{"formula": "V4MoPt5", "sg": "P4/mmm", "case": "(101) surface, 10.6 Å film", "xc": "r2SCAN", "remark": "doubtful: the cell isn't fully relaxed", "total magnetic moment per atom [μB per atom]": 0.36}
{"formula": "PH4I", "sg": "#129", "case": "Si_P, substitution level 1/8", "xc": "HSE06+D3(BJ)", "calculated widest gap in the density of states around E_F [eV]": 4.737, "calculated E_LUMO − E_HOMO [eV]": 0.000, "M_tot per cell [Bohr magnetons]": 0.998, "largest single-site spin moment (m_max) [Bohr magnetons]": 0.102}
{"formula": "Ge", "sg": "#96", "case": "Mn_Ge (site 1 of 2), substitution level 1/48", "xc": "MACE-MPA-0 (machine-learned potential)", "substitutional energy [eV]": 1.21}
{"formula": "PuB12", "sg": "Fm-3m", "case": "(001) surface, 7.4 Å film", "xc": "PBEsol", "E_vac − E_F [eV]": 5.12}
{"formula": "In2PSb", "sg": "#1", "xc": "HSE06", "calculated widest gap in the density of states around E_F [eV]": 0.545, "calculated E_LUMO − E_HOMO [eV]": 0.545}
{"formula": "Ga4P3As", "sg": "#17", "measured": "GaP0.75As0.25 (alloy, F-43m): band gap 2.12 eV (300 K, indirect, single-crystal epitaxial film, optical measurement)", "xc": "LDA", "calculated widest gap in the density of states around E_F [eV]": 1.249, "calculated E_LUMO − E_HOMO [eV]": 1.249}
{"formula": "Si3GeS8", "sg": "#121", "xc": "HSE06+D3(BJ)", "calculated band gap E_g [eV]": 2.40}
{"formula": "Mg6Ga5N", "sg": "#167", "case": "Al_Ga (10-fold site), substitution level 1/10", "xc": "SOGGA", "near-Fermi-level density of states (DOS, window half-width ≈ 0.4 eV) [states/eV per atom]": 0.282}
{"formula": "Zr3RuLiZn", "sg": "#139", "xc": "r2SCAN+SOC", "V/N [Å^3/atom]": 18.0}
{"formula": "PbCdI4", "sg": "#12", "case": "2D sheet, 1L", "xc": "r2SCAN+D3(BJ)", "ionization energy [eV]": 6.41}
{"formula": "Pb4SSeTe2", "sg": "#166", "case": "Cl_Se, substitution level 1/4", "xc": "PBEsol", "remark": "doubtful", "substitutional energy [eV]": -0.22}
{"formula": "IrNiSi", "sg": "#216", "case": "Zn_Si, substitution level 1/8", "xc": "PET-OMat-S (machine-learned potential)", "substitutional energy [eV]": 2.71}